Task: estimate the r²SCAN+D3(BJ) result for orthorhombic Mo3NbS4Se4 [Pmm2, #25].
Answer: cell length a 3.278 Å, b lattice parameter 12.56 Å and c lattice constant 5.676 Å